First-principles data

Within transition-state theory on optB88-vdW//r2SCAN+rVV10 (no better than guessing on published processes), the initial uptake of bis(cyclopentadienyl)dimethylhafnium after the inhibitor (dimethylamino)trimethylsilane (100 Pa; a layer with a one-molecule gap in each cell wherever it stays) on Cu(111) (clean) vs. a-HfO$_{2}$ (6.7 OH nm⁻²) (precursor partial pressure 10 Pa) (remark: r2SCAN+rVV10 missed its lab check on sticking probabilities; first steps on ideal surfaces, not a film's selectivity; one patch of a glass that a learned potential made; the limits are for a further step that takes 1 s or no time; this approach missed its lab check on selectivity; uptake on Cu(111) may be too high; uptake on HfO2 is rough) is found to have a lower bound on log10 of the ratio of uptake rates, Cu(111) to HfO$_{2}$, at 150 °C of -11.8, a lower bound on log10 of the ratio of uptake rates, Cu(111) to HfO$_{2}$, at 250 °C of -4.4, a maximum log10 ratio of uptake rates, Cu(111) over HfO$_{2}$, at 150 °C (upper bound) of 0.4 and a maximum log10 ratio of uptake rates, Cu(111) over HfO$_{2}$, at 250 °C (upper bound) of 0.5.